Simulation summary

| Compound | Functional | Interchain binding energy [meV/Å] | ΔE (isolated chain − lowest-energy solid) [meV/Å] |
|---|---|---|---|
| orthorhombic SiSe₂ | rev-vdW-DF2 | 129 | 147.8 |